LDA gives trigonal Bi₂STeBr₂ (space group P3m1, No. 156) (remark: without LO-TO splitting) a highest zone-center phonon frequency of 246 cm⁻¹.